Computed values

1. LiNa$_3$O$_7$P$_2$ (space group C222$_1$, no. 20), 300 K: r2SCAN κ$_L$,a 1.2 W/mK, lattice contribution to the b-axis thermal conductivity 0.84 W/mK, c-axis lattice thermal conductivity 1.0 W/mK
2. In$_2$O$_6$Rb$_3$Tl (space group C2/m, no. 12): r2SCAN specific heat at constant volume at 298 K 0.333 kJ/(kg K)
3. CdMg$_4$S$_5$ (space group I$\bar{4}$m2, no. 119), electrons in the conduction band: r2SCAN with spin–orbit coupling Seebeck coefficient S at T = 600 K and doping concentration 1e+18 cm⁻³ -426 μV/K, Seebeck coefficient S at T = 600 K and doping concentration 1e+19 cm⁻³ -233 μV/K, Seebeck coefficient S at T = 600 K and doping concentration 1e+20 cm⁻³ -79 μV/K
4. Y$_2$(CN$_2$)$_3$ (yttrium carbodiimide) (space group R$\bar{3}$c, no. 167): r2SCAN optical dielectric constant 3.50, ε$_{ion}$ 4.77, index of refraction 1.87, birefringence δ 0.532, below-bandgap Fresnel reflectance 0.092, electronic polarizability volume 19.4 Å³ per formula unit
5. monoclinic praseodymium aluminum borate: r2SCAN frequency of the most intense Raman mode 1029 cm^-1, area fraction of the most intense Raman line in per cent 17, Raman efficiency (strongest line) 11 ×10⁻⁹ per cm per sr, Raman efficiency summed over all modes 64 ×10⁻⁹ per cm per sr, Tr(ε$_∞$)/3 3.13
6. Ba5Sb2OSe (space group P4/mmm): r2SCAN with spin–orbit coupling (remark: The undoped crystal's own electrons and holes change the coefficient by 10 μV/K or more up to 10¹⁸ per cm³ at 900 K, and the second set's often at heavier doping and lower temperature too. Those values hang on the gap, and on giving electrons and holes the same relaxation time. r2SCAN usually makes a gap too narrow. HSE06 gives these bands a gap of 0.94 eV) intrinsic carrier concentration at 600 K 1.9e+16 per cm³, intrinsic carrier concentration at 900 K 4.1e+17 per cm³
7. Cd$_2$MgTe$_4$Zn (space group I$\bar{4}$, no. 82): r2SCAN+rVV10 and r2SCAN (remark: signs depend on the cell's orientation) d$_{14}$ -4.1 pC/N, d$_{15}$ 0.5 pC/N, d$_{31}$ 0.2 pC/N, d$_{36}$ -3.3 pC/N
8. YbAl3(BO3)4 (space group R32): r2SCAN enthalpy of formation -3.02 eV atom⁻¹